r2SCAN predicts that Zr6NiP2 in P-62m has an intensity reflection coefficient at 450 nm of 51 %, an intensity reflection coefficient at 550 nm of 55 %, an intensity reflection coefficient at 633 nm of 53 % and an intensity reflection coefficient at 650 nm of 53 %.